| compound | space group | lab value | method | phonon-limited resistivity at 300 K [μΩ cm] |
|---|---|---|---|---|
| rock-salt TiC | Fm-3m | resistivity 52.5 μΩ cm (cubic) | GGA-PBEsol | 12.4 |